DFT results

- Mg2Co3Ga4 (space group No. 69): DFT-r2SCAN Co–Co nearest-neighbor distance 2.46 Å, closest Co–Ga contact distance 2.49 Å, closest Mg–Co contact distance 2.84 Å
- MoO2(OH)2·H2O (space group Pc): r2SCAN+rVV10 closest O–H contact distance 0.98 Å, closest Mo–O contact distance 1.73 Å
- Sc8Se3S4 (space group No. 12): DFT-r2SCAN closest Sc–S contact distance 2.50 Å, closest Sc–Se contact distance 2.64 Å
- IrNb3S6 (space group No. 182): DFT-r2SCAN closest Ir–S contact distance 2.40 Å, closest Nb–S contact distance 2.46 Å
- K2SiH5F (space group No. 107): DFT-r2SCAN closest Si–H contact distance 1.58 Å, closest Si–F contact distance 1.78 Å, closest K–F contact distance 2.76 Å
- NaSbBr4 (space group No. 5): r2SCAN+rVV10 closest Sb–Br contact distance 2.67 Å, closest Na–Br contact distance 2.92 Å
- Ca4RhPd2 (space group No. 166): DFT-r2SCAN closest Ca–Pd contact distance 2.92 Å, closest Ca–Rh contact distance 2.95 Å
- (NO2)OsF6 (space group No. 65): r2SCAN+rVV10 closest N–O contact distance 1.11 Å, closest Os–F contact distance 1.88 Å